DFT results

Compound; Symmetry; Theory; Remark; Distance from tungsten to the closest atom in its first coordination shell [angstrom]; Distance from W to its farthest first-shell neighbor [angstrom]
WMnSr2O6; P21/c, monoclinic; HSE06; not the ground state; 1.914; 1.917
double perovskite tricalcium tungstate; -; r2SCAN; -; 1.922; 1.942